Calculated properties

Formula & System & Method & Remark & Result \\
\hline
Sb substituting for W in amorphous WSi2 & mean over sites & PBEsol on r2SCAN geometries & not checked against measurements; a learned potential made the glass; some hops differ from the host atom's; sites were chosen for an easy hop of the host's atom & solute–vacancy binding energy for an adjacent W vacancy (positive = attraction) 0.90 eV; relative activation energy for vacancy hopping vs W (barrier difference less binding) -2.24 eV \\
Na on W's site in amorphous W64B20N16 & mean over sites & RPBE on r2SCAN geometries & not checked against measurements; a learned potential made the glass; only 2 sites gave a value; sites were chosen for an easy hop of the host's atom & solute–vacancy binding energy for an adjacent W vacancy (positive = attraction) 0.80 eV \\